DFT results

Compound	Symmetry	System	Functional	⟨δ⟩ relative to InSb [mm/s]
tetragonal Ba2Pd4GeSb3	P-4m2	121Sb Mössbauer resonance	r2SCAN meta-GGA	0.73
U3ScSb5	P63/mcm	121Sb Mössbauer spectrum	r²SCAN+rVV10	0.66
tetragonal ordered LaSb0.8As0.2	I4/mmm	121Sb Mössbauer resonance	r²SCAN+rVV10	1.03
hexagonal SrPd6Sb4	P-6m2	121Sb Mössbauer resonance	r2SCAN meta-GGA	0.85
monoclinic TiMoSb4	Cm	121Sb Mössbauer resonance	r2SCAN meta-GGA	-0.19
CaV3Sb4	Fmmm	121Sb Mössbauer spectrum	r2SCAN meta-GGA	0.27
Zr2Ir2SbAs	Pm	121Sb Mössbauer spectrum	r2SCAN meta-GGA	2.67
orthorhombic Ca3Sb2F	Pnma	121Sb Mössbauer resonance	r²SCAN+rVV10	0.83
tetragonal Ca2PdPt4Sb3	P-4m2	121Sb Mössbauer resonance	r2SCAN meta-GGA	1.87
tetragonal YPdSb2	P4/nmm	121Sb Mössbauer resonance	r2SCAN meta-GGA	-0.23
orthorhombic CaMgSb2	Pnma	121Sb Mössbauer resonance	r²SCAN+rVV10	-0.10
La2Rh3ZnSb4	P-4m2	121Sb Mössbauer spectrum	r2SCAN meta-GGA	1.56
orthorhombic Ca3AuSb2	Pnma	121Sb Mössbauer resonance	r²SCAN+rVV10	1.33
tetragonal Ca8BiSb5	I-4	121Sb Mössbauer resonance	r²SCAN+rVV10	1.06
tetragonal Ca2Rh3IrSb4	P-4m2	121Sb Mössbauer resonance	r2SCAN meta-GGA	1.77
tetragonal Ca2Pd3Sb4	I4/mmm	121Sb Mössbauer resonance	r2SCAN meta-GGA	-0.24